DFT results

1. MnCo2Ga3 (P4/mmm): r²SCAN ⟨ε2^inter⟩ (λ = 800–2500 nm) 35.0, mean absorption cross section per unit volume of a small sphere in water at wavelengths from 700 to 1350 nm 6.2 μm² per μm³, mean absorption cross section per unit volume of a small sphere in water at wavelengths from 400 to 700 nm 16.9 μm² per μm³
2. Sr2Au3Bi (Fmmm): r²SCAN ⟨ε2^inter⟩ (λ = 800–2500 nm) 22.0, mean absorption cross section per unit volume of a small sphere in water at wavelengths from 700 to 1350 nm 4.6 μm² per μm³, mean absorption cross section per unit volume of a small sphere in water at wavelengths from 400 to 700 nm 20.5 μm² per μm³
3. As2Te (P-3m1): r2SCAN+D4 ⟨ε2^inter⟩ (λ = 800–2500 nm) 48.4
4. MnPtAl (P63/mmc): r²SCAN ⟨ε2^inter⟩ (λ = 800–2500 nm) 21.5, mean absorption cross section per unit volume of a small sphere in water at wavelengths from 700 to 1350 nm 6.7 μm² per μm³, mean absorption cross section per unit volume of a small sphere in water at wavelengths from 400 to 700 nm 20.7 μm² per μm³
5. Na2ZnSn3 (Cm): r²SCAN ⟨ε2^inter⟩ (λ = 800–2500 nm) 21.9, mean absorption cross section per unit volume of a small sphere in water at wavelengths from 700 to 1350 nm 3.9 μm² per μm³, mean absorption cross section per unit volume of a small sphere in water at wavelengths from 400 to 700 nm 10.2 μm² per μm³
6. Hf11Ga10 (I4/mmm): r²SCAN ⟨ε2^inter⟩ (λ = 800–2500 nm) 38.2, mean absorption cross section per unit volume of a small sphere in water at wavelengths from 700 to 1350 nm 4.2 μm² per μm³, mean absorption cross section per unit volume of a small sphere in water at wavelengths from 400 to 700 nm 14.6 μm² per μm³
7. CoSn2 (I4/mcm): r²SCAN ⟨ε2^inter⟩ (λ = 800–2500 nm) 38.9, mean absorption cross section per unit volume of a small sphere in water at wavelengths from 700 to 1350 nm 3.8 μm² per μm³, mean absorption cross section per unit volume of a small sphere in water at wavelengths from 400 to 700 nm 8.7 μm² per μm³
8. Mn6AlSi (P4/mmm): r²SCAN ⟨ε2^inter⟩ (λ = 800–2500 nm) 29.1, mean absorption cross section per unit volume of a small sphere in water at wavelengths from 700 to 1350 nm 5.1 μm² per μm³, mean absorption cross section per unit volume of a small sphere in water at wavelengths from 400 to 700 nm 12.3 μm² per μm³